First-principles data

When the sodium lithium copper telluride Na2LiCuTe2 in P-4m2, tetragonal (element: Na) is calculated with DFT-r2SCAN, the binding energy of the most weakly bound Na atom is 2.05 eV, the deintercalation potential of the least strongly bound Na atom is 2.05 V, the volume occupied by the most loosely bound sodium atom is 6.8 Å^3 and the change in net cell magnetisation due to a single neutral Na vacancy is 0.00 μB.